Mg at the Σ11 (332)[1-10] symmetric tilt grain boundary in fcc Al, one solute atom per 1.12 nm² by r2SCAN (remark: not checked against measurements) -> E_seg^FS (substitutional site in bulk Al → as-cleaved surface site, negative = bound) -0.26 eV